{"formula": "LaThN2I", "sg": "#11", "xc": "HSE06", "computed band gap [eV]": 2.99}
{"formula": "Nb3Ru4Mo", "sg": "#123", "case": "lattice fixed to that of Nb3W4Mo", "xc": "r2SCAN+SOC", "density of states within about 0.2 eV of the Fermi level [states/eV per atom]": 1.515}